Calculated properties

At the r2SCAN+D4 level, Al2S2Te [I41md] shows an εs of 7.4.
According to vdW-DF3-opt2, H2SSeY2 [P-3m1] has a lowest zone-center optical phonon frequency (negative if imaginary) of 127.8 cm^-1.
At the PBEsol+D3(BJ) level, Ba2MgO3 [P-3m1] shows a direction-averaged hole mass mh (harmonic mean) of 0.986 m0.
At the WC level, As2CuSr2Zn [P-6m2] shows a volume per atom of 22.7 Å^3/atom.
According to optB86b-vdW, Fr2WOCl5 [I4mm] (remark: doubtful: the average over energy may be far from the value at the Fermi level itself, and can even change the other way) has a D(E) averaged from about 0.2 eV below to about 0.2 eV above EF of 0.511 states/eV per atom.
According to AM05, Al4As4InP [R3m] (uniaxially strained by +1.5% along [0001]) has a volume per atom of 23.7 Å^3/atom.
According to WC, Br6GeSbTl [P312] has an E_form of -0.76 eV atom⁻¹.
According to OFR2, Ca2CoN2Pt [Pmmm] has a volume per atom of 15.4 Å^3/atom.